- (11-20) CoNiCu3 surface (R3m, rhombohedral), 7.4-Å-thick slab: PBEsol workfunction 4.50 eV